Calculated properties

According to r2SCAN meta-GGA, GaAl2PAs2 in Cm has a hole effective mass (harmonic mean over directions) of 0.255 m_e. According to GGA-PBEsol, Ge2Sb2SeTe4 in Cm (-1.5% biaxial strain in the (010) plane) has a length of lattice vector a of 13.06 Å, a b of 5.957 Å, a c-axis length of 9.196 Å, a ρ_calc of 6.375 g/cm^3, a mean nearest-neighbour (NN) spacing of 2.805 Å and a distance from antimony to the closest atom in its first coordination shell of 2.703 Å. According to HSE06@PBE, ordered Sn0.5Ge0.5O2 in Cmmm (ε_biax = +0.75% in the (001) plane) has a calculated electronic band gap of 2.67 eV. According to DFT-LDA, BAl3N4 in P3m1 has a calculated electronic band gap of 4.43 eV. At the r2SCAN+SOC level, PbSnS2 in Fd-3m (remark: doubtful: it includes the strain energy of another functional's geometry) shows a total-energy difference E − E(ordered R-3m) of 0.004 meV per atom. At the PBE+U level, Co2ReCrO6 in R3 shows a length of lattice vector a of 5.149 Å and a c-axis length of 13.92 Å. At the DFT-LDA level, a freestanding sheet of SnSb2Te4 (biaxially strained in plane by +0.75%) shows an E_vac − E_VBM of 5.09 eV. At the MACE-MPA-0 (machine-learned potential) level, ordered Mg0.5Cd0.25Zn0.25O in P4/mmm (ε_biax = -1% in the (100) plane) shows an energy relative to the unstrained structure of 1.580 meV per atom and an avg. in-plane stress (+ = tension) of -2.351 GPa. At the GFN1-xTB (tight binding) level, BN in P-6m2 shows a minimum optical phonon frequency ω_min at the Γ point (imaginary modes negative) of 11.06 1/cm. At the GFN1-xTB (tight binding) level, ordered W0.25Mo0.75S2 in P-6m2 (remark: doubtful: it relaxed to a cell whose proportions differ from the given one's by over 8%) shows a volume of 17.6 Å^3/atom. According to GGA-PBE, PbRuO2S in P4/mmm has a ρ_calc of 7.978 g/cm^3, a mean nearest-neighbour (NN) spacing of 2.243 Å, a length of lattice vector a of 3.962 Å, a c-axis length of 4.936 Å and an average distance from the Pb site to its 4 nearest neighbors of 2.802 Å. According to PET-OMat-S (machine-learned potential), TaWSe8 in P422 has a minimum optical phonon frequency ω_min at the Γ point (imaginary modes negative) of 26.21 1/cm.